Simulation summary

A Sn-for-Nb substitution in Ba2 La1 Nb1 O6 in C2/m (16.7% Sn-doped) was studied in PBEsol, where its total magnetization of the cell equals 0.926 μ_B and its highest spin magnetic moment among all atomic sites equals 0.059 μ_B.
Y4PtAu3 in Pmm2 was studied in PBEsol, where its near-Fermi-level density of states (DOS, window half-width ≈ 0.4 eV) equals 0.663 states/eV per atom.
Within rev-vdW-DF2, Br4 Cl2 Rb2 Te1(101) in I4/m (18.3 Å thick layer) (remark: doubtful: it includes the strain energy of another functional's geometry) is found to have a surface energy per unit area of 0.13 J m-2.
Within HISS, the (001) surface of HfCo4Ge6 in I-42m (12.8 Å film) is found to have a near-Fermi-level density of states (DOS, window half-width ≈ 0.2 eV) of 0.282 states/eV per atom.
C3 Cr1 Ta1 Zr1(010) in Imm2 (6.7 Å thick layer) was studied in r2SCAN, where its work function φ equals 3.88 eV.
CoAl5 in I4/mcm was studied in r2SCAN, where its near-Fermi-level density of states (DOS, window half-width ≈ 0.4 eV) equals 0.285 states/eV per atom.
Within rVV10, Se6 Sn1 Ta1 Zr1 in Cm is found to have a volume of 25.8 Å^3/atom.
Within PBEsol, La4 Pt4 Sr1 in I4/m is found to have a c<sub>33</sub> of 125.1 GPa, a c<sub>44</sub> of 14.73 GPa, a Voigt-Reuss-Hill Poisson ratio ν<sub>VRH</sub> of 0.327, a v<sub>L</sub> (polycrystal) of 3.028 km/s, a polycrystalline transverse sound velocity of 1.535 km/s and a Θ<sub>D</sub> (elastic) of 165.8 K.
The (001) surface of NdP (neodymium phosphide) in Fm-3m (5.8 Å thick layer) was studied in PBEsol+D3 (remark: doubtful: the run may have ended in a false, metastable or unconverged electronic or spin state), where its magnetic moment equals 1.63 Bohr magnetons per atom.
Within r2SCAN, Cr substituting for Ti (site 2 of 2) in Ti2WMoC3 in P1 (1 in 8) is found to have a lattice parameter a of 3.033 Å, a length of lattice vector b of 5.223 Å, a c of 5.240 Å, an average of the 5 shortest interatomic distances from the doping site of 2.084 Å and a relative change in mean atomic volume of -1.198 %.
Within PET-OMat-S (machine-learned potential), a neutral Bi-site vacancy in Bi2 Pd1 Y6 in P31m (vs. pure elements, 27 atoms/cell) is found to have a formation energy E<sub>f</sub> of 2.99 eV.
Within LDA, the (100) surface of IrRh2Co4 in C2/m (4.2 Å film) is found to have a magnetic moment of 1.22 Bohr magnetons per atom.
Within MGGAC, a neutral Sc-site vacancy (site 2 of 2) in Li1 O6 Sc2 Ta1 in R3 (70-atom simulation cell) is found to have a total magnetization of the cell of 3.012 μ_B and a highest spin magnetic moment among all atomic sites of 0.714 μ_B.
Within r2SCAN, Ag1 Au5 in P-1 is found to have a near-Fermi-level density of states (DOS, window half-width ≈ 0.4 eV) of 0.255 states/eV per atom.
Within PBEsol, Cl1 Cs1 F2 in Pnnm is found to have a formation energy of -1.76 eV atom⁻¹.
A Mn-for-Ti substitution (site 1 of 3) in Si1 Ti5 in Cmmm (substituted fraction x = 1/30) was studied in WC (remark: doubtful: it includes the strain energy of another functional's geometry), where its substitution energy E<sub>sub</sub> equals 0.40 eV.
Within PBEsol, Co3 Fe1 Sc1 Zr3 in C2/c (remark: doubtful: it relaxed to a cell whose proportions differ from the given one's by over 8%) is found to have a formation energy of -0.31 eV atom⁻¹.
Pd5 Sr4 Zn3 in P-6m2 was studied in HSE06, where its near-Fermi-level density of states (DOS, window half-width ≈ 0.4 eV) equals 0.311 states/eV per atom.
Mg1 Rh2 W1(110) in P4/mmm (4.0 Å thick layer) was studied in HSE06, where its near-Fermi-level density of states (DOS, window half-width ≈ 0.2 eV) equals 0.655 states/eV per atom.
An Au-for-Pd substitution in Ag2 Ca3 Pd1 in P4/mmm (substituted fraction x = 1/4) was studied in AM05, where its near-Fermi-level density of states (DOS, window half-width ≈ 0.4 eV) equals 0.573 states/eV per atom.
ordered In<sub>0.5</sub>Ga<sub>0.5</sub>AlBSb<sub>3</sub> in P1 was studied in r2SCAN, where its formation energy equals 0.10 eV atom⁻¹.
Within LDA, a Hg-for-Bi substitution in Bi<sub>4</sub>Si<sub>3</sub>O<sub>12</sub> (bismuth orthosilicate) in I-43d (substituted fraction x = 1/8) (remark: doubtful: it includes the strain energy of another functional's geometry) is found to have a substitution energy E<sub>sub</sub> of 4.52 eV.
A Zr-for-La substitution in Bi1 La1 Sb1 Y1 in R3m (25% Zr-doped) was studied in r2SCAN, where its lattice parameter a equals 4.490 Å, its c equals 21.94 Å, its average of the 6 shortest interatomic distances from the doping site equals 3.096 Å and its relative change in mean atomic volume equals -4.350 %.
Within PBE0, Cu2TiF6 in P-31m is found to have a strong optical absorption onset E<sub>onset</sub> at 10 μm⁻¹ of 3.352 eV, a reflectance at 589 nm of 14.52 %, a refractive index at 589 nm of 2.231, an imaginary part of the refractive index at 589 nm of 0.000, a refractive index at 193 nm of 0.775 and an imaginary part of the refractive index at 193 nm of 0.370.